formula  space group  case  functional  result
Li2Cu8B19C22N19I10  #1  -  r2SCAN+rVV10  E_form -0.73 eV atom⁻¹
Ca3PbSe4  #221  -  r2SCAN+rVV10  mass density 4.99 g/cm^3; formation energy ΔE_cp relative to the most competing phases 13 meV/atom; cohesive energy 4.48 eV atom⁻¹
rubidium auride (RbAu)  #221  -  DFT-r2SCAN  E_form -0.30 eV atom⁻¹
copper germanide (Cu3Ge)  #139  -  DFT-r2SCAN  bulk modulus B_0 142 GPa
KNaSi2O5  #14  (011) face  r2SCAN+rVV10  E_surf 0.68 J/m2
2H-silicon carbide  -  -  DFT-r2SCAN  Debye sound velocity 8.66 km s⁻¹; highest acoustic velocity v_max over all propagation directions 13.35 km s⁻¹; speed of the slowest acoustic mode in its slowest direction 7.15 km s⁻¹; longitudinal acoustic impedance of the polycrystalline aggregate 40.0 MRayl; Cahill's glass limit of the phonon thermal conductivity at 300 K 1.72 W/(m·K)
Zr2CoCuSn2  #115  -  DFT-r2SCAN  V/N 19.4 Å3/atom
AuGaTe2  #122  (110) face  DFT-r2SCAN  VBM depth below vacuum 4.99 eV